Computed values

CoRhAl6 [P-6m2] / DFT-r2SCAN / resistivity–mean free path product: 23.8 10⁻¹⁶ Ω m² / minimum ρλ over the transport axes: 23.4 10⁻¹⁶ Ω m² / worst-axis ρλ product: 24.5 10⁻¹⁶ Ω m² / current spin polarization (I_maj − I_min)/(I_maj + I_min): 0.00 %
triclinic HgGa4As4Te [P1, triclinic] / r2SCAN+rVV10 / total magnetic moment per atom: 0.0 μB/atom